{"compound": "GeMg2Te4", "space_group": "I-42m, #121", "system": "lattice fixed to that of Mg2SiTe4", "method": "WC", "remark": "doubtful: the differences between the cells may be largely numerical noise or rounding", "incompressibility [GPa]": 24}